Task: estimate the r2SCAN result for Ni6CoSi7 (P4/mmm) ((100) biaxial strain, ε_∥ = -1.5%, ε_⊥ = 0).
Answer: mean distance to the nearest neighbour 2.379 Å, shortest distance from Ni to its first shell of neighbours 2.371 Å and longest distance from Ni to its first shell of neighbours 2.414 Å

Task: estimate the r2SCAN result for VSi2C3 (Cmc2_1) (with the lattice vectors of MoSi2C3).
Answer: mean distance to the nearest neighbour 1.911 Å and mean distance from the V site to its 4 nearest neighbours 2.019 Å

Task: estimate the r2SCAN result for hafnium disilicide (P6_222) (with the lattice vectors of TiSi2).
Answer: mean distance to the nearest neighbour 2.560 Å and mean distance from the Hf site to its 10 nearest neighbours 2.666 Å

Q: What does r2SCAN give for Ti3Mo4 (I4/mmm) ((001) biaxial strain, ε_∥ = +1.6%, ε_⊥ = 0)?
A: The mean distance to the nearest neighbour is 2.730 Å, the shortest distance from Ti to its first shell of neighbours is 2.750 Å and the longest distance from Ti to its first shell of neighbours is 3.464 Å.

Q: What does HSE06+D3 give for Bi2Sb4SeTe8 (Cm) ((001) biaxial strain, ε_∥ = +3.6%, ε_⊥ = 0)?
A: The mean distance to the nearest neighbour is 2.996 Å, the shortest distance from Sb to its first shell of neighbours is 2.704 Å and the longest distance from Sb to its first shell of neighbours is 3.302 Å.

Task: estimate the PBEsol result for Nb5Fe (C2/m) (with the lattice vectors of Zr5Fe).
Answer: mean distance to the nearest neighbour 2.913 Å and mean distance from the Nb site to its first shell of neighbours 3.130 Å

Q: What does r2SCAN give for MoCoNi2Si5 (Imm2) (+2% biaxial strain in the (100) plane, other dimensions held)?
A: The mean distance to the nearest neighbour is 2.342 Å, the shortest distance from Co to its first shell of neighbours is 2.311 Å and the longest distance from Co to its first shell of neighbours is 2.423 Å.

Task: estimate the PBEsol result for TiW3Co8 (P3m1) (with the lattice vectors of TiNb3Co8).
Answer: mean distance to the nearest neighbour 2.454 Å and mean distance from the W site to its 16 nearest neighbours 2.772 Å

Q: What does r2SCAN give for CrSbF6 (R-3) (with the lattice vectors of MoSbF6)?
A: The mean distance to the nearest neighbour is 1.964 Å and the mean distance from the Cr site to its 6 nearest neighbours is 1.930 Å.

Task: estimate the r2SCAN+D3(BJ) result for In3B3N4As2 (Amm2) (with the lattice vectors of Ga3B3N4As2).
Answer: mean distance to the nearest neighbour 1.635 Å and mean distance from the In site to its first shell of neighbours 1.924 Å

Q: What does PBEsol give for CoCu7 (P2/m) (with the lattice vectors of AgCu7)?
A: The mean distance to the nearest neighbour is 2.557 Å and the mean distance from the Co site to its 12 nearest neighbours is 2.568 Å.

Q: What does PBEsol give for IrCo5 (P-62m) (+1.2% shear strain between [1-100] and [0001])?
A: The mean distance to the nearest neighbour is 2.472 Å, the shortest distance from Co to its first shell of neighbours is 2.466 Å and the longest distance from Co to its first shell of neighbours is 2.571 Å.

Q: What does r2SCAN give for Hf5Se4 (I4/m) (on the lattice of Ti5Se4)?
A: The mean distance to the nearest neighbour is 2.650 Å and the mean distance from the Hf site to its first shell of neighbours is 2.766 Å.

Task: estimate the r2SCAN result for ZrAgGa (P6_3/mmc) (with the lattice vectors of ZrCuGa).
Answer: mean distance to the nearest neighbour 2.587 Å and mean distance from the Ag site to its 3 nearest neighbours 2.424 Å

Task: estimate the PBEsol result for Mn3AlB4 (Pmmm) ((001) biaxial strain, ε_∥ = +2%, ε_⊥ = 0).
Answer: mean distance to the nearest neighbour 1.966 Å, shortest distance from B to its first shell of neighbours 1.734 Å and longest distance from B to its first shell of neighbours 1.746 Å

Task: estimate the HSE06 result for K4Au2PBi (Amm2) (+2% [100] uniaxial strain, lateral dimensions fixed).
Answer: mean distance to the nearest neighbour 2.950 Å, shortest distance from K to its first shell of neighbours 3.416 Å and longest distance from K to its first shell of neighbours 4.196 Å